{"compound": "Mg8Cu2AgIn3", "space_group": "P4/mmm", "method": "the RPA on formation and cohesion (on r2SCAN's orbitals)", "cohesive energy by the RPA [eV per atom]": 2.06}